DFT results

At the transition-state theory on PBEsol with r2SCAN+rVV10's prefactor level, a single Bi adatom at an A step (with a square microfacet) of Au(111) (remark: the same calculation in r2SCAN+rVV10 missed its lab check on barriers; the prefactor is assumed, and may be tenfold off) shows a rate constant k(25 °C) per path for descent of the step by the exchange mechanism of 4.9e+10 s⁻¹.
At the transition-state theory on PBEsol with r2SCAN+rVV10's prefactor level, one Zr adatom at the A step of Al(111), the step with a square microfacet (remark: the same calculation in r2SCAN+rVV10 missed its lab check on barriers; the adatom is metastable, as it's lower once it enters or rearranges the surface; the prefactor is assumed, and may be tenfold off) shows a rate constant k(25 °C) per path for descent of the step by the exchange mechanism of 1.6e+09 s⁻¹, a rate constant k(100 °C) per path for descent of the step by the exchange mechanism of 6.8e+09 s⁻¹, a rate constant k(250 °C) per path for descent of the step by the exchange mechanism of 3.5e+10 s⁻¹ and a rate constant k(400 °C) per path for descent of the step by the exchange mechanism of 8.6e+10 s⁻¹.